Calculated properties

r2SCAN gives Cm<sub>3</sub>Ta<sub>2</sub>N<sub>6</sub> (space group I4/mmm) a Ta–N nearest-neighbor distance of 1.94 Å and a Cm–N nearest-neighbor distance of 2.32 Å.
r2SCAN gives SrPdUO6 (space group P-31c) a calculated minimum vertical gap between the valence and conduction bands of 1.73 eV and a calculated electronic band gap E<sub>g</sub> with SOC included of 1.43 eV.
r²SCAN+U gives Ba<sub>3</sub>MnMo<sub>2</sub>O<sub>9</sub> (space group C2) an electron band mass of 1.00 mₑ.
r²SCAN+U gives LiMn(SO<sub>4</sub>)(OH) (space group P2<sub>1</sub>/c) an elastic constant C<sub>44</sub> of 35.1 GPa, an elastic constant C<sub>55</sub> of 36.1 GPa, an elastic constant C<sub>66</sub> of 26.9 GPa, an elastic constant C<sub>15</sub> of 21.4 GPa, an elastic constant C<sub>25</sub> of 9.9 GPa and an elastic constant C<sub>35</sub> of 8.6 GPa.
r2SCAN predicts that Rb<sub>3</sub>InV<sub>2</sub>O<sub>8</sub> (space group P-3m1) has a calculated minimum vertical gap between the valence and conduction bands of 3.90 eV.
r2SCAN gives MnRh4AgGa2 (space group P4/mmm) a formation enthalpy of -0.4 eV per atom.
r²SCAN+U+rVV10 predicts that Rb2CoBr2F2 (space group C2/m) has a magnetic polarization J of 0.21 T.
r2SCAN gives Pd2AgZn2 (space group P4/mbm) a Pd–Zn nearest-neighbor distance of 2.53 Å and an Ag–Zn nearest-neighbor distance of 2.81 Å.